{"compound": "amorphous phase of InGaZnO₄ (270 K/ps quench)", "system": "O atom (bonded to 2 Ga and 1 Zn; 2.36 Å from the defect) at interstitial H (charge +1; as a hydroxyl; nearest metals Ga at 2.3 Å, In at 2.5 Å, Ga at 2.5 Å, Zn at 2.6 Å and Ga at 2.7 Å)", "method": "r2SCAN", "remark": "not checked against measurements; a learned potential made the glass; without the cell's charged background, about 0.2 eV higher per unit of positive charge; with the core hole its sign may differ", "initial-state O 1s core-level binding energy shift relative to the O average in the defect-free film [eV]": -0.05, "initial-state O 1s core-level binding energy shift relative to the same atom in the defect-free structure [eV]": 0.34}